Computed values

We ran WC on tetragonal TaWNi12Ga2 (I4/mmm) (remark: doubtful: it includes the strain energy of another functional's geometry) and found that its mixing energy relative to WNi6Ga and TaNi6Ga in the P4/mmm structure is -3.308 meV per atom.